According to PBEsol, a V_{O} (q = 0) center (site 3 of 4) in BaO6PbZr2 in Cm (30-atom cell, chemical potentials of the pure elements) has a formation energy of 5.0 eV.

At the optB88-vdW level, a Ne_{i} (q = 0) center in Ca2P3Pt7Sc in I-4m2 (26-atom cell, chemical potentials of the pure elements) (remark: doubtful: it includes the strain energy of another functional's geometry) shows a formation energy of 2.7 eV.

At the r2SCAN+SOC level, a N_{i} (q = 0) center in AlGa2Hf3NiRh2 in Cm (27-atom cell, chemical potentials of the pure elements) (remark: doubtful: it includes the strain energy of another functional's geometry) shows a formation energy of -0.9 eV.

At the r2SCAN+rVV10 level, an O_{i} (q = 0) center in CoMnPd6 in P4/mmm (32-atom cell, chemical potentials of the pure elements) (remark: doubtful: it includes the strain energy of another functional's geometry) shows a formation energy of -0.1 eV.

At the r2SCAN level, a neutral V-on-Pt antisite (next to 3 Pd, 8 Pt and 1 V) in VPt4Pd2 in C2/m (28-atom cell, from the pure elements) shows a formation energy of -1.2 eV.

At the r2SCAN+SOC level, a neutral C vacancy (next to 2 Ta and 4 Zr) in Zr2Ta2WC5 in C2/m (30-atom cell, from the pure elements) (remark: doubtful: it includes the strain energy of another functional's geometry) shows a formation energy of 0.7 eV.

According to r2SCAN+rVV10, a Li_{i} (q = 0) center in NbSe6Te2W3 in Pm (24-atom cell, chemical potentials of the pure elements) (remark: doubtful: the cells may differ in a second way, such as a distortion that only some of them made, so their differences needn't come from the stated change) has a formation energy of -1.2 eV.

According to PBEsol, a Co_{Ru} (q = 0) center (next to 4 Co, 2 Ge, 2 Ru and 6 Si) in Co3Ge2Ru3Si4 in Amm2 (36-atom cell, chemical potentials of the pure elements) has a formation energy of 0.3 eV.